{"compound": "SiC", "space_group": "Pmm2", "system": "N substituting for C (next to 4 C), under +2.4% of biaxial strain in the (010) plane, 1 in 16", "method": "DFT-PBE", "unit-cell parameter a [Å]": 2.970, "b [Å]": 6.715, "lattice parameter c [Å]": 4.484, "⟨d⟩ from the doped site to its 4 NNs [Å]": 1.800, "atomic volume change ΔΩ/Ω_0 [%]": 0.476}
{"compound": "ordered Ag₃In₀.₅Ga₀.₅", "space_group": "P4/mmm", "method": "DFT-PBEsol", "unit-cell parameter a [Å]": 4.140, "lattice parameter c [Å]": 7.888, "calculated density [g/cc]": 10.21, "mean nearest-neighbor separation [Å]": 2.837, "average distance between Ga and its 12 nearest neighbours [Å]": 2.852}